| compound | symmetry | method | remark | total-energy difference E − E(ordered Cm) [meV atom⁻¹] |
|---|---|---|---|---|
| ordered SnS₁.₅Se₀.₅ | Pm | TPSS | doubtful: it includes the strain energy of another functional's geometry | 0.068 |